| compound | space group | theory | result | experiment |
|---|---|---|---|---|
| zinc-blende TeZn | - | HSE06+D3 | calculated band gap 2.4 eV | band gap = 2.25 eV (zinc blende) |
| AsInMnO5 | P2_1/c | r2SCAN+U+rVV10 | largest atomic moment 4.27 μB; magnetisation 0.00 T; lead of parallel spins over the best other order -10 meV per magnetic atom | - |
| LiTi3Te6 | P-3m1 | PBEsol+DMFT at 600 K with a fixed double counting, paramagnetic | paramagnet's gap by DMFT 0.0 eV; mass enhancement by DMFT 1.30; electronic heat capacity coefficient γ by DMFT, per formula unit 17.0 mJ/(mol K²); largest instantaneous local moment along one axis by DMFT 1.60 μB; paramagnet's largest lasting local moment along one axis by DMFT 0.31 μB | - |
| Ba4CuN3 | P2/c | r2SCAN | calculated least direct gap 0.67 eV | - |
| CrF6W | P2_1/m | r2SCAN+U | volume 13 Å³/atom | - |
| Al4CoFe2Ni5 | P-3m1 | r2SCAN | formation energy -0.4 eV/atom | - |
| AuF3Mn | P4mm | r2SCAN+U | formation energy -2.2 eV/atom | - |
| Ni8Sc3Zn5 | Pm-3m | r2SCAN | volume 13 Å³/atom | - |
| S6Si2Zr | C2/c | r2SCAN+rVV10 | density 2.17 g/cm³; energy above competing phases 107 meV/atom; cohesive energy 4.78 eV/atom | - |
| Au3Cs4CuGe4S16 | Cmmm | r2SCAN | density 3.46 g/cm³; energy above competing phases 16 meV/atom; cohesive energy 3.49 eV/atom | - |
| Al7Co2Fe5 | C2/m | r2SCAN | calculated band gap 0.0 eV | - |
| LaMg2H7 | P41212 | r2SCAN | shear modulus 48 GPa; Young's modulus 116 GPa | - |
| HTlV | I4/mmm | r2SCAN | largest atomic moment 1.54 μB; magnetisation 0.00 T; size of the spin polarisation at Fermi level 0.00 %; lead of parallel spins over the best other order -122 meV per magnetic atom | - |
| C2FeGaLi2Mg6O14 | Pc | r2SCAN+U | net magnetic moment 0.0 μB/atom | - |
| AuNNiO5 | P-1 | r2SCAN+rVV10 | volume 12 Å³/atom | - |
| AlFe(210) | P2_1/m | r2SCAN | work function 4.6 eV | - |